According to DFT (r2SCAN), a slab model of the (100) surface of Mg2Ag2In (about 8 Å thick, orientation given in the ordered crystal's axes, with gold in place of the outermost silver) has a work function of 4.00 eV.

According to HSEsol, the (110) TaNb4CN4 surface [#107] (d_slab = 6.6 Å) (remark: doubtful: the k-mesh, or the interpolation on it, may be too coarse) has a work function of 2.86 eV.

According to optB88-vdW, the (110) surface of Ti2NbRh3 [P4/mmm] (8.2 Å film) has a work function of 4.44 eV.

At the optPBE-vdW level, the (10-10) surface of La3Au2Ag3 [P-62m] (19.3 Å film) shows a work function of 3.34 eV.

According to N12, the (010) Fe5Si surface [#65] (d_slab = 5.9 Å) has a work function of 4.78 eV.

According to hybrid DFT (HSE06), the (001) ScTiP surface [#129] (d_slab = 14.1 Å) has a work function of 2.38 eV.

At the rMS-RPBEl level, the (110) surface of RhAuCuZn [F-43m] (10.6 Å film) shows a work function of 4.67 eV.

According to DFT (PBEsol), the (100) Sr2MnO3Cl surface [#129] (d_slab = 9.6 Å) has a work function of 3.07 eV.